Computed values

Task: estimate the SCAN+rVV10 result for V3Cu (space group Cmmm).
Answer: electronic density of states near the Fermi level (within about 0.2 eV) 0.891 states/eV per atom and Fermi velocity averaged over the Fermi surface 3.401 10⁵ m/s